Calculated properties

PBEsol+DMFT run on ScInCrF6 (C2), (100) face, 8.7 Å thick layer finished: maximum long-time d-shell magnetic moment in the paramagnetic phase = 3.921 μB, highest instantaneous on-site magnetic moment of the d electrons = 3.952 μB